DFT results

Q: What does DFT (r2SCAN) give for CsRbSnI6 (F-43m)?
A: The cell parameter a is 11.78 Å.

Task: estimate the MS0 result for the (1 0 0) face of PtPd4Bi (C2/m) (thickness t = 9.3 Å).
Answer: density of states within about 0.2 eV of the Fermi energy 0.759 states/eV per atom